{"compound": "Pb₅CdS₃Se₃", "space_group": "Pmm2", "method": "HSE06", "computed largest spacing between adjacent energy levels near the Fermi level [eV]": 0.715, "computed HOMO-LUMO energy gap ΔEHL [eV]": 0.715}
{"compound": "HfSnGeSiO₈", "space_group": "Imm2", "method": "LDA", "reciprocal of the direction-averaged inverse hole effective mass [m0]": 1.589}
{"compound": "Mn₃Fe₄Co₂Ni", "space_group": "Pmmm", "system": "(110) face, 8.0 Å film", "method": "PET-OMat-S (machine-learned potential)", "E_surf [J/m²]": 2.14}
{"compound": "Pb₄CdS₅", "space_group": "I4/m", "system": "(001) face, 8.8 Å film", "method": "HISS", "ionisation energy [eV]": 5.18}
{"compound": "V2MoB4", "space_group": "Immm", "system": "(100) surface, 7.5 Å film", "method": "HSE12s", "remark": "doubtful: it includes the strain energy of another functional's geometry", "E_surf [J/m²]": 3.79}
{"compound": "Zr₂N₂S", "space_group": "P3̄m1", "system": "(112̄0) face, 5.4 Å film", "method": "LDA", "remark": "doubtful: it includes the strain energy of another functional's geometry", "E_surf [J/m²]": 1.94}
{"compound": "Ga3NPAs", "space_group": "Imm2", "system": "(010) surface, 5.5 Å film", "method": "HSE06", "computed Eg (direct) [eV]": 0.692}
{"compound": "Pd₅Se₂", "space_group": "C2/c", "system": "(001) face, 8.2 Å film", "method": "HSE06", "E_vac − EF [eV]": 5.03}
{"compound": "KBH4", "space_group": "P42/nmc", "system": "(100) surface, 7.0 Å film", "method": "LDA", "electron affinity (EA) [eV]": 1.52}
{"compound": "Sr₂In₃GaS₈", "space_group": "P222", "method": "PBEsol", "volume per atom [Å^3/atom]": 24.7}
{"compound": "BaMnF₄", "space_group": "Cmc2₁", "system": "(010) face, 22.6 Å film", "method": "LDA+U", "remark": "not the ground state", "max. atomic spin moment ms [Bohr magnetons]": 4.656}
{"compound": "ordered Ga₀.₂₅Al₀.₇₅As", "space_group": "I4̄2m", "system": "Ga_Al (q = 0) (site 2 of 2), 32-atom cell", "expt.": "undoped Ga0.25Al0.75As (alloy, F-43m): band gap = 2.0 eV (300 K, indirect, Schottky barrier photoresponse)", "method": "HSE06", "remark": "doubtful", "computed largest spacing between adjacent energy levels near the Fermi level [eV]": 2.062}